Simulation summary

Sr2CaSi2 (space group P4/mbm) / r2SCAN / on-site magnetic moment m_Sr 0.04 μB / on-site magnetic moment m_Ca 0.03 μB / on-site magnetic moment m_Si -0.04 μB
monoclinic Pu2YNa3Te6 (space group #12) / r2SCAN+rVV10 / effective mass of holes at 2° to the a-axis 0.32 m_0 / hole eff. mass (b direction) 1.1 m_0 / hole effective mass at 2° from the normal to the ab plane 3.3 m_0
C6H8O4Zn (space group P-1) / r2SCAN+rVV10 / principal component of the electric field gradient at the zinc site -3.47 ×10²¹ V/m² / Zn-site field-gradient asymmetry parameter 0.68 / magnitude of C_Q(Zn) 10.2 MHz / highest nuclear quadrupole resonance frequency of zinc 2.85 MHz
monoclinic C10H14F3NO3S (space group #4) / r2SCAN+rVV10 / principal component of the electric field gradient at the nitrogen site -11.1 ×10²¹ V/m² / N-site field-gradient asymmetry parameter 0.28 / magnitude of C_Q(N) 5.50 MHz / highest nuclear quadrupole resonance frequency of nitrogen 4.51 MHz / principal component of the electric field gradient at the sulfur site -21.6 ×10²¹ V/m² / S-site field-gradient asymmetry parameter 0.48
rhombohedral Ir3La (space group #166) / r2SCAN / plasma energy 2.86 eV / rms Fermi velocity ⟨v_F²⟩^(1/2) 2.68 ×10⁵ m/s / figure of merit ρ_0λ 17.2 ×10⁻¹⁶ Ω m² / min. plasma freq. 2.79 eV / largest principal plasma frequency 2.99 eV / ρ_0λ along the best axis 17.2 ×10⁻¹⁶ Ω m²
hexagonal ZnFe6Ge (space group #187) / r2SCAN / width of the hyperbolic region 0.00 eV / mean imaginary dielectric constant ε₂ due to interband transitions at wavelengths of 800 to 2500 nm 39
Fe2IrCu (space group Cmmm) / r2SCAN / Fe 3d contribution to N(E_F) in states per eV per Fe atom 0.60 / Ir 5d contribution to N(E_F) in states per eV per Ir atom 0.36 / Cu 3d contribution to N(E_F) in states per eV per Cu atom 0.11
hexagonal BiNa2K4Sb (space group #187) / r2SCAN shifted to the HSE06 gap + spin-orbit coupling / static refractive index n(0) 2.84 / electronic part of the relative permittivity (ε_el) 8.08 / real refractive index (589 nm) 3.02 / long-wavelength birefringence 0.231 / birefringence Δn at 589 nm 0.126 / photon energy at which the direct absorption coefficient reaches 1 μm⁻¹ 0.64 eV
Ca4H5Si3B5O20 (space group P1) / r2SCAN shifted to the HSE06 gap / 589 nm refractive index along an indicatrix axis inclined at 39° to a 1.64 / n(589 nm) at 45° from the b axis 1.65 / refractive index at 589 nm at 29° to the c axis 1.67
Bi2B8O15 (space group P21) / r2SCAN / C11 135 GPa / C12 1.8 GPa / C13 33.6 GPa / C22 19.4 GPa / C23 1.6 GPa / C33 145 GPa
monoclinic NiHf4Ge4 (space group #12) / r2SCAN / reflectance at a wavelength of 450 nm 45 % / reflectance at a wavelength of 550 nm 48 % / reflectance at a wavelength of 633 nm 50 % / reflectance at a wavelength of 650 nm 50 %
monoclinic K2CaCu6O18As4 (space group #5) / r2SCAN+U / magnitude of C_Q(Ca) 3.44 MHz / highest nuclear quadrupole resonance frequency of calcium 0.735 MHz
trigonal Al2Au2MgSr (space group #164) / r2SCAN / Re ε_r at 633 nm wavelength -4.1 / imaginary relative permittivity (2nk) at 633 nm 21
orthorhombic LiVO5Te (space group #19) / r2SCAN / C11 59.7 GPa / C12 15.7 GPa / C13 27.8 GPa / C22 81.1 GPa / C23 27.7 GPa / C33 80.0 GPa
tetragonal SnRh5Si (space group #123) / r2SCAN / Si 3p electron count per atom (filled states) 2.7 / occupied Si 3p band centre relative to E_F -4.24 eV
triclinic W2AlCoO8 (space group #2) / r2SCAN+U / C11 318 GPa / C12 131 GPa / C13 137 GPa / C22 318 GPa / C23 152 GPa / C33 273 GPa